Computed values

thermal ALD of rhodium on Rh(111) with Rh(CH2CHCH2)(CO)2 as the precursor, followed by NH3 and then H2, doses: 10 Pa for 2 s then 100 Pa for 10 s then 100 Pa for 10 s, with 5 s purges by a mean-field microkinetic model on optB88-vdW//rev-vdW-DF2 (worse than guessing on published processes) (remark: this model missed its lab check; the model has no sink for the precursor's carbon, so any that stays limits growth; the window has gaps) -> lower limit of the ALD temperature window (scanned from 50 to 400 °C) 75 °C